First-principles data

formula  symmetry  system  method  strain perpendicular to the (0001) plane [%]
WMoS2Se2  P3m1  +0.75% biaxial strain in the (0001) plane  PBE+D3(BJ)  -0.269
GaInSSe  P6̄m2, no. 187  -1.5% isotropic strain within the (0001) plane  PBE+D3(BJ)  1.021
NaO₉Sb₃  P6/mmm, no. 191  +1% isotropic strain within the (0001) plane  PBE  -0.128
AlAsGaSb  R3m, no. 160  +1.5% isotropic strain within the (0001) plane  PBEsol  -0.746
RuCo3  R-3m  -3% biaxial strain in the (0001) plane  PBEsol  1.678
NbS₃TeW  P3m1, no. 156  -2% isotropic strain within the (0001) plane  PBE+D3(BJ)  1.218
Al₂Li₃  R3̄m, no. 166  +2% isotropic strain within the (0001) plane  PBEsol  -0.112
Ge₂MgO₆Zn  R3, no. 146  +1% isotropic strain within the (0001) plane  PBEsol  -0.630
CaMg₄Y  P6̄m2, no. 187  -0.8% isotropic strain within the (0001) plane  PBEsol  0.467
Cl₁₂InK₄Ta  R3̄m, no. 166  -1.5% isotropic strain within the (0001) plane  PBEsol  0.992
Cu6ZnGe  P-6m2  -0.8% biaxial strain in the (0001) plane  PBEsol  0.567
carbon  R3̄m, no. 166  -1.6% isotropic strain within the (0001) plane  rev-vdW-DF2  -0.431
C₅Ti₈  R3̄m, no. 166  -1.2% isotropic strain within the (0001) plane  PBE  0.656
Pt2NiCu3  P-3m1  -2% biaxial strain in the (0001) plane  PBE  1.696
ordered In₀.₅Al₀.₅Sb  P3m1, no. 156  -1% isotropic strain within the (0001) plane  PBEsol  0.599
AgAlPt3O8  R3m  +2% biaxial strain in the (0001) plane  PBEsol  -2.143